DFT results

According to r²SCAN+rVV10, Ce2BiN (space group P4/nmm) (remark: the magnetic order is undecided) has a net magnetization of 0.48 μB per atom.
According to B3LYP, Ba7MgTa16O48 (space group Cm) has a net magnetization of 0.00 μB per atom.